formula & symmetry & method & result & measured \\
\hline
CaBaS2 & P63/mmc & r2SCAN+rVV10 & E_above_hull 62 meV atom⁻¹; E_coh 5.05 eV/atom; density 3.69 g cm⁻³ & - \\
Na2Ga2O3 & C2/m & HSE06 hybrid DFT & theoretical band gap 3.7 eV & - \\
GaAsO4 & Cmcm & r2SCAN meta-GGA & E_above_hull 19 meV atom⁻¹; E_coh 4.48 eV/atom; density 5.18 g cm⁻³ & GaAsO4 (hexagonal, P3121): density 4.2 g/cm³ \\
Ti6IrAs2 & P-62m & r2SCAN meta-GGA & avg. Bader charge (Ti) 1.11 e; avg. Bader charge (Ir) -2.80 e; avg. Bader charge (As) -1.94 e & - \\
IrNiY2 & Fm-3m & r2SCAN meta-GGA & D(E_F) 0.53 per eV per atom & - \\
MnVTe3 & P21/m & r2SCAN+rVV10 & relative change in magnetic moment per unit volumetric strain, (dM/M)/(dV/V) 0.42; K 46.9 GPa & - \\
ZnLi2Rb3F9 & P-3m1 & r2SCAN meta-GGA & Im ε_inter at ħω = 3 eV 2.1; Im ε_inter at ħω = 5 eV 0.00 & - \\
Ag2SbCl8 & C2/m & r2SCAN+rVV10 & daylight transmittance of a 10 nm film 85 %; spectral extent of optical hyperbolicity 0.34 eV; average imaginary part of the interband relative permittivity (800–2500 nm) 4.5 & - \\